Computed values

Compound; System; Theory; Remark; Result
antipolar orthorhombic Pbca Hf0.5Zr0.5O2 with cation fractions of 12.5% lanthanum and 6.25% molybdenum; cell and ions relaxed to zero stress, single Hf13Zr13La4Mo2O64 SQS cell; HSE06 on r²SCAN+rVV10 geometries; not checked against measurements; energy relative to the polar Pca21 phase 14.7 meV per formula unit
gas-phase reaction MoOCl4 + C6H5OH → Mo(OC6H5)(OH)Cl4; "second reactant: a molecular model of a phenolic hydroxyl; surface modeled: an oxidised carbon mask, or a resist"; ωB97X-D3(BJ); -; H-O distance (broken bond, in the product) 4.14 Å